crystal & system & theory & remark & result \\
\hline
SiO2(101) (α-cristobalite, 4.9 single silanols/nm²) & band of the antisymmetric C-H stretch of CH3 bonded to Si (6 modes per cell) at the reacting site before the step O-SiMe3* + MgCp2 → O-Mg(C5H5)* + Si(C5H5)Me3 (earlier: SiMe3(NMe2) binds at O-H and loses NMe2 as HNMe2), 1.6 nm² surface cell & rev-vdW-DF2 & such values missed their lab check in r2SCAN+rVV10 & intensity-weighted band centre (harmonic) 3010 cm^-1 \\
(110)-oriented silicon with hydrogen surface termination outside the reaction site & band of the antisymmetric C-H stretch of CH3 bonded to Si (2 modes per cell) at the reacting site after the step Ga(CH3)3(g) → Ga(CH3)2* + CH3* (at two bonded surface atoms (bare Si and bare Si)), 1.3 nm² surface cell & r2SCAN+rVV10 & the product may have lower forms & intensity-weighted band centre (harmonic) 3103 cm^-1; 0→1 transition wavenumber (Morse oscillator estimate) 2974 cm^-1; harmonic wavenumber ν̃ of the deuterated analogue (D instead of H) 2296 cm^-1 \\
Ru(0001) with no preadsorbed species & band of the umbrella of CH3 bonded to three Ru (one mode per cell) at the reacting site after the step OMe* → O* + CH3* (earlier: OMe is adsorbed alone), 1.0 nm² surface cell & rev-vdW-DF2 & such values missed their lab check in r2SCAN+rVV10; the product may have lower forms & harm. freq. 1165 cm^-1 \\
β-Si3N4(0001) with 6.0 NH2 and 6.0 NH per nm² & band of the N-H stretch of NH bonded to Hf and Si (one mode per cell) at the reacting site after the step N-H* + N-Hf(NH2)3* → (N)2Hf(NH2)2* + NH3 (earlier: HfCl4 binds at N-H and loses Cl as HCl, then NH3 replaces the grafted group's Cl with NH2, releasing HCl (three times)), 1.5 nm² cell & DFT (PBEsol) & such values missed their lab check in r2SCAN+rVV10; the product may have lower forms & harm. freq. 3374 cm^-1 \\